r2SCAN gives Zr2Rh5Ge (space group Pbam) a states at the Fermi level per eV per atom of its element (Zr 4d) of 0.14, a states at the Fermi level per eV per atom of its element (Rh 4d) of 0.57, a states at the Fermi level per eV per atom of its element (Ge 4s) of 0.023 and a states at the Fermi level per eV per atom of its element (Ge 4p) of 0.15.
r2SCAN+rVV10 predicts that rhombohedral La3MgSr3Te8 (space group R-3m) has a colour CIELAB (L*) of 55, a colour CIELAB (a*) of -2, a colour CIELAB (b*) of -9 and a colour CIELAB (C*) of 9.